Simulation summary

Within r²SCAN, PrSn2 (Cmmm, orthorhombic) is found to have an electronic DOS at the Fermi energy of 0.40 per eV per atom. RhPt4In (C2/m, monoclinic) was studied in r²SCAN, where its stiffness coefficient c46 equals -13.2 GPa. MgIr2Ga2 (P4/mbm, tetragonal) was studied in r²SCAN, where its mean imaginary part of the interband dielectric function from 800 to 2500 nm equals 21. Within r²SCAN, Y2Ag3BiSe6 (C2/m, monoclinic) is found to have a stiffness coefficient c44 of 19.7 GPa, a stiffness coefficient c55 of 22.3 GPa, a stiffness coefficient c66 of 19.3 GPa, a stiffness coefficient c15 of 6.8 GPa, a stiffness coefficient c25 of 1.4 GPa and a stiffness coefficient c35 of 9.4 GPa.